Simulation summary

We ran DFT (r2SCAN) on Tl3Th in Pm-3m, no. 221 and found that its bulk modulus is 66 GPa.
We ran DFT-PBEsol on Ca7GeRu16O48 in Cm and found that its calculated band gap is 0.30 eV.
We ran RPBE on the (211) surface of Th4AlGe in I422 (remark: on the ThAl side of (211), next to Th) and found that its barrier to splitting adsorbed N2 in RPBE is 0.57 eV, its energy of N2's fragments side by side in RPBE is -4.57 eV and its transition-state energy for splitting N2 in RPBE is -2.297 eV.
When In2Pt2K in I4/mmm, no. 139 is calculated with r2SCAN+rVV10, the energy of formation is -0.42 eV per atom.
We ran DFT (r2SCAN) on SiP2O7 in P63/m, no. 176 and found that its depth of the self-trapped hole's level is 2.52 eV and its hole self-trapping energy is 0.873 eV.
We ran DFT (r2SCAN) on a (10-10) slab of OsNd6Te2 in P-62m, no. 189 and found that its work function is 2.84 eV.
In experiments on WO3 (phase not stated), the band gap is 2.7 eV (indirect, approximate). When WO3 in Pbcm is calculated with hybrid DFT (HSE06), the calculated band gap is 2.70 eV.
When Ga2Ni3Ca in P6/mmm, no. 191 is calculated with DFT (r2SCAN), the density is 6.66 g/cm³, the energy above competing phases is -34 meV/atom, the cohesive energy is 4.07 eV/atom and the states at Fermi level is 0.28 per eV per atom.
When MgCdPo2 in R3m is calculated with DFT (r2SCAN), the net moment is 0.00 μB per atom.
When a (011) slab of Zn4Pt4La3 in Immm, no. 71 is calculated with DFT (r2SCAN), the adsorption energy of whole H2 in r2SCAN is -0.10 eV.
When Nd2SbO2 in I4/mmm is calculated with DFT (r2SCAN) (remark: 4f moments left out), the net moment is 0.00 μB per atom.
We ran the study of a defect (r2SCAN, against HSE06's band edges) on Na replacing Mg (Na_{Mg}) in β-Mg3As2 and found that its defect's formation energy in mid-gap, under the growth that favours it is -0.37 eV.
When a neutral Cu monovacancy (V_{Cu}) in GaCuSeS in I212121, no. 24 (Cu-rich) is calculated with DFT (r2SCAN), the defect formation energy is 0.38 eV.
Measurements on CaSb2O6 (P-31m) find a band gap of 3.6 eV (layered structure). We ran G0W0 with spin-orbit coupling on rosiaite-type CaSb2O6 and found that its calculated band gap is 5.60 eV.
We ran DFT (r2SCAN) on a (100) slab of VZn2N3 in Cmc21, no. 36 and found that its ionization potential is 5.43 eV.
When a (001) slab of PbZrY in P4/nmm, no. 129 is calculated with the study of adsorption in BEEF-vdW (on RPBE's structures), the spread of the adsorption energy of H over BEEF-vdW's ensemble is 0.10 eV.